DFT results

compound	symmetry	functional	result
Tl2InPaCl8	P2/m	HSE06	calculated bandgap energy 1.97 eV
Ta4Mo3Pt	Pmmm	r2SCAN	K_0 247 GPa
HoCuAl	P-62m, No. 189	r2SCAN	Ho 5d contribution to N(E_F) in states per eV per Ho atom 0.88; Cu 3d contribution to N(E_F) in states per eV per Cu atom 0.094; Al 3p contribution to N(E_F) in states per eV per Al atom 0.52
Ca2H3I	P-3m1, No. 164	r2SCAN	n-type DOS effective mass 2.5 m_0; effective conduction band density of states (300 K) 9.7e+19 per cm³; energy separation between the two lowest conduction bands 0.00 eV; m_h 0.31 m_0; hole density-of-states effective mass 0.47 m_0; valence-band effective DOS at room temperature 8.2e+18 per cm³
Ba2ZnF6	Cmce, No. 64	HSE06	calculated E_g^dir 7.42 eV; calculated fundamental gap including spin–orbit effects 7.42 eV
Rh4IrPt3	C2/m, No. 12	r2SCAN	shear modulus 140 GPa; Young's modulus (Y) 362 GPa; lateral contraction ratio ν 0.29; volumetric mass density 17.2 g/cc; inverse volume compressibility 291 GPa; universal anisotropy index (5G_V/G_R + K_V/K_R − 6) 0.20
FrAgF6	R-3m, No. 166	r2SCAN	n(Ag 4d) per atom summed over filled states 8.3; occupied Ag 4d band center relative to the valence band maximum -5.10 eV; n(F 2p) per atom summed over filled states 5.5; occupied F 2p band center relative to the valence band maximum -1.19 eV
CaAu6Ge2	P4/mmm	r2SCAN	interband ε_2 at 3 eV 11; interband ε_2 at 5 eV 5.2
NaCaZnScSi4O12	C2, No. 5	r2SCAN+SOC	valence-band spin splitting Δ_v 4 meV; CB spin splitting 0.00 meV
La3BiSe6	Cmc21, No. 36	HSE06	calculated E_g^dir 2.04 eV; calculated fundamental gap including spin–orbit effects 1.70 eV; calculated lowest direct energy gap with spin–orbit effects 1.72 eV
Sc4Mg3Al	R-3m, No. 166	r2SCAN	average Sc Bader charge 1.07 e; average Mg Bader charge -0.37 e; average Al Bader charge -3.19 e
Ti6NbIr5	Cmmm	r2SCAN	Ti 3d contribution to N(E_F) in states per eV per Ti atom 0.52; Nb 4d contribution to N(E_F) in states per eV per Nb atom 0.22; Ir 5d contribution to N(E_F) in states per eV per Ir atom 0.35
KTl2Pb2Br7	Imm2, No. 44	r2SCAN+rVV10	enthalpy of formation -1.10 eV/atom
Sc3PdGa5	P-62m, No. 189	r2SCAN	n(Sc 3d) per atom summed over filled states 1.8; centre of gravity of the occupied Sc 3d states with respect to the Fermi energy -2.02 eV; n(Pd 4d) per atom summed over filled states 9.2; centre of gravity of the occupied Pd 4d states with respect to the Fermi energy -4.02 eV; n(Ga 4s) per atom summed over filled states 1.0; centre of gravity of the occupied Ga 4s states with respect to the Fermi energy -7.21 eV
KAuPSeS2	C2/m	HSE06	calculated E_g^dir 2.25 eV; calculated fundamental gap including spin–orbit effects 2.12 eV; calculated lowest direct energy gap with spin–orbit effects 2.16 eV
MgSn2	R-3m, No. 166	r2SCAN	enthalpy of formation -0.04 eV/atom